compound  space group  system  theory  result
LaNi3Rh2  Cmmm  -  DFT-r2SCAN  shear modulus G 68 GPa; E-modulus 180 GPa
Mn₃CrP₄O₁₆  P1, no. 1  -  r2SCAN+U  largest atomic magnetic moment 3.30 μB; magnetic polarization J 0.04 T; energy change from FM to the most stable non-FM ordering -7 meV per magnetic atom
HfMgO₃  R3̄, no. 148  -  first-order quasi-harmonic phonons in HSE06 (with r2SCAN's k-mesh correction)  HSE06 equilibrium volume at room temperature with phonon contributions 11.63 Å3/atom; degree of cancellation of the positive part of the thermal expansion by negative-γ phonon modes at room temperature with the HSE06 hybrid functional 0.00 %
Pt₂B  P6₃/mmc, no. 194  -  DFT-r2SCAN  E_f -0.19 eV per atom
Ag2GeS3  Cc  (110) surface  DFT-r2SCAN  γ_surf 0.30 J m-2
Tl2BaTe2  R-3m  -  r2SCAN+rVV10  K0 25 GPa
Rh₁₂Sc₂P₇  P6̄, no. 174  -  DFT-r2SCAN  mass per unit volume 8.66 g/cm^3; energy relative to the most stable decomposition products 38 meV/atom; cohesive energy 5.57 eV per atom; N(EF) 0.59 per eV per atom
γ-In₂Se₃  P6₁, no. 169  -  r2SCAN+rVV10  lattice thermal conductivity along the most conductive direction at room temperature (BTE, r2SCAN) 1.28 W m⁻¹ K⁻¹